{"formula": "monoclinic TiPt", "sg": "P2_1/m", "xc": "r2SCAN", "g(EF) [per eV per atom]": 0.62}
{"formula": "orthorhombic Li6Au5Cd", "sg": "Immm", "xc": "r2SCAN", "g(EF) [per eV per atom]": 0.25}
{"formula": "trigonal BaYAu2Sb2", "sg": "P-3m1", "xc": "r2SCAN+rVV10", "g(EF) [per eV per atom]": 0.48}
{"formula": "tetragonal Ca5Ag4Ge", "sg": "P4/mmm", "xc": "r2SCAN", "g(EF) [per eV per atom]": 0.62}
{"formula": "τ-boride Hf3Ni20B6", "xc": "r2SCAN", "g(EF) [per eV per atom]": 0.65}
{"formula": "orthorhombic Sr5Nb5O16", "sg": "Pmn2_1", "xc": "r2SCAN", "g(EF) [per eV per atom]": 0.16}
{"formula": "rhombohedral CaCu8In3", "sg": "R3m", "xc": "r2SCAN", "g(EF) [per eV per atom]": 0.47}
{"formula": "hexagonal Zr5CuPb3", "sg": "P6_3/mcm", "xc": "r2SCAN", "g(EF) [per eV per atom]": 0.68}